Simulation summary

formula, space group, system, theory, remark, result
MoSi2, P6222, "C40, tension ∥ [0001], all other σ_ij = 0", r2SCAN meta-GGA, "treated as a metal, though r2SCAN gives it a small gap", spacing of the Si-Si neighbours stretched most by the load at 0% strain in tension 2.549 angstrom; spacing of the Si-Si neighbours stretched most by the load at 1% strain in tension 2.567 angstrom; spacing of the Si-Si neighbours stretched most by the load at 2.5% strain in tension 2.594 angstrom; spacing of the Si-Si neighbours stretched most by the load at 5% strain in tension 2.639 angstrom; spacing of the Si-Si neighbours stretched most by the load at 7.5% strain in tension 2.685 angstrom; spacing of the Si-Si neighbours stretched most by the load at 10% strain in tension 2.731 angstrom
TiSi2, Cmcm, "C49 structure, axes a < c < b, uniaxial tension along [001], other stresses relaxed", r2SCAN meta-GGA, past the first instability in r2SCAN, spacing of the Si-Si neighbours stretched most by the load at 15% strain in tension 2.661 angstrom; spacing of the Si-Si neighbours stretched most by the load at 17.5% strain in tension 2.688 angstrom; spacing of the Si-Si neighbours stretched most by the load at 20% strain in tension 2.715 angstrom; spacing of the Si-Si neighbours stretched most by the load at 22.5% strain in tension 2.738 angstrom